Compound & System & Functional & Remark & Electric quadrupole coupling constant C_Q of the O-17 nucleus [MHz] \\
\hline
amorphous InGaZnO4 & O atom (bonded to 1 In and 2 Ga; 3.12 Å from the defect) at an O vacancy holding one H (charge -1; as H on metal; the missing O was bonded to 1 In, 1 Ga and 2 Zn; nearest metals Ga at 2.0 Å, In at 2.1 Å, Zn at 2.3 Å, Zn at 2.4 Å and In at 3.6 Å) & LAK on r2SCAN geometries & such values missed their lab check; a learned potential made the glass; it may ionize in a larger cell; metals trap two of the electrons, and in HSE06 such forms are almost never as stable as charge +1 & 5.05 \\